compound; symmetry; theory; density [g/cm³]; energy above competing phases [meV/atom]; cohesive energy [eV/atom]
KInSe2; I-42d; r2SCAN+rVV10; 4.11; 52; 3.30